Computed values

We ran PBEsol on rescaled RPBE geometries on P at a vacancy trap site in Co (cobalt metal) [P6₃/mmc, No. 194] (1 bar P2 atmosphere, ferromagnetic host with equilibrium vacancy content, ignoring any compound formation) (remark: not checked against measurements; beyond the dilute limit, so only a formal value) and found that its log10 of the solubility in P atoms per host atom (100 °C) is 25.7, its log10 of the solubility in P atoms per host atom (400 °C) is 12.5 and its log10 of the solubility in P atoms per host atom (800 °C) is 6.5.